Calculated properties

Compound & Case & Functional & Remark & Bader charge of the reacting Pt atom at the transition state [e] & Bader charge of the reacting C atom at the transition state [e] & Bader charge of the reacting H atom at the transition state [e] \\
\hline
Pt(111) (clean surface) & reaction SiMe3(NMe2) → C5H14NSi* + H* (by C-H scission; SiMe3(NMe2) = (dimethylamino)trimethylsilane), simulation cell cross-section 1.07 nm² & r2SCAN+rVV10 & its electronic state is in doubt & 0.04 & -0.87 & 0.12 \\